Computed values

According to LDA, the S_Se defect (site 3 of 3) in Sc₆BSe₅ (C2/m) (1/15 substitution) (remark: doubtful: it includes the strain energy of another functional's geometry) has a substitution energy E_sub of -0.67 eV.

At the SOGGA11 level, the Hf_Ga defect (6-fold site) in monoclinic gallia (1/12 substitution) (remark: doubtful: it includes the strain energy of another functional's geometry) shows a substitution energy E_sub of -3.16 eV.

At the r2SCAN+D3(BJ) level, V substituting for Ti (site 3 of 3) in Ti3Ta2NbRu6 (Fmm2) (1 in 6) shows a substitution energy E_sub of 1.09 eV.

At the BLYP level, the Ni_Rh defect in La-Rh-Co compound La₆RhCo (R3̄) (1/4 substitution) (remark: doubtful: it includes the strain energy of another functional's geometry) shows a substitution energy E_sub of 1.36 eV.

According to MACE-MPA-0 (machine-learned potential), N substituting for S in PtS (P42/mmc) (under +1.5% of biaxial strain in the (001) plane, 1 in 16) has a substitution energy E_sub of 3.10 eV.

According to PET-OMat-S+D3(BJ) (machine-learned potential), the La_Y defect in yttrium scandium indium nitride YScIn₂N₄ (P2₁/m) (1/4 substitution) has a substitution energy E_sub of 1.30 eV.

According to optPBE-vdW, the F_O defect in Ti₆NO (R3̄) (1/4 substitution) (remark: doubtful: it includes the strain energy of another functional's geometry) has a substitution energy E_sub of 2.18 eV.

At the r2SCAN+D3(BJ) level, the Al_Zn defect (site 2 of 2) in cadmium zinc sulfide CdZn₂S₃ (P6₃mc) (1/16 substitution) shows a substitution energy E_sub of 1.05 eV.

At the MS0 level, the As_P defect (next to 6 Ru and 3 Ti) in titanium ruthenium phosphide TiRuP (P31m) (1/9 substitution) (remark: doubtful: it includes the strain energy of another functional's geometry) shows a substitution energy E_sub of 0.69 eV.

At the r2SCAN+SOC level, the Hf_Nb defect (14-fold site) in Ti-Nb-Mo compound Ti₂Nb₅Mo (I4/mmm) (1/20 substitution) (remark: doubtful: it includes the strain energy of another functional's geometry) shows a substitution energy E_sub of 0.14 eV.

At the GGA-PBEsol level, the Ta_Nb defect (site 1 of 2) in zirconium niobium tungsten nitride ZrNb₂WN₄ (P3m1) (1/8 substitution) shows a substitution energy E_sub of 0.06 eV.

At the r2SCAN+rVV10+SOC level, La substituting for Y (site 2 of 4) in Y4CuSn8 (Pmm2) (1 in 8) (remark: doubtful: it includes the strain energy of another functional's geometry) shows a substitution energy E_sub of -0.02 eV.